Simulation summary

Crystal  Space group  System  Method  Result  experiment
diamond cubic Si(110) slab  Fd-3m  11.5-Å-thick slab passivated with hydrogen  DFT-LDA  calculated band gap 0.86 eV  bulk Si (Fd-3m): band gap = 1.09 eV (pure)
WC-type TaN(11-20) slab  -  4.4 Å thick  GGA-PBEsol  mean distance to the nearest neighbour 2.103 Å; distance between the film's outermost nuclei 2.764 Å; shortest distance between two atoms 2.060 Å  -